DFT results

crystal & symmetry & case & method & remark & result \\
\hline
Ca3Zn4As4 & Immm & - & PBEsol & - & density of states within about 0.4 eV of the Fermi level 0.195 states/eV per atom \\
sodium lithium niobium oxide NaLiNbO₂ & P3m1 & - & PBE & - & volume 12.9 Å³ per atom \\
NiBrI & R3m & - & vdW-DF-C09 & doubtful: the gap is so narrow that the bands may be inverted & hole mass (harmonic mean over directions) 0.723 m_e \\
Cd₃ZnS₃Se & R3m & +2.4% biaxial strain parallel to (101̄0) & Stillinger-Weber (force field) & - & energy relative to the unstrained cell 10.95 meV/atom; mean in-plane stress, positive in tension 2.943 GPa \\